Pd3PtPb2Bi2 (Cm) by r²SCAN → density 13.17 g/cm³, energy above competing phases 35 meV/atom, cohesive energy 3.79 eV/atom, states at Fermi level 0.32 per eV per atom